First-principles data

Q: What does LAK give for HfAl3 (Pm-3m) (on the lattice of HfIr3) (remark: doubtful)?
A: The mean Fermi velocity is 8.261 10⁵ m/s.